Computed values

LaYSe3 (Fdd2) was studied in rVV10 (remark: doubtful: it includes the strain energy of another functional's geometry), where its mixing enthalpy with respect to Fddd La2Se3 and Fddd Y2Se3 equals 17.89 meV per atom.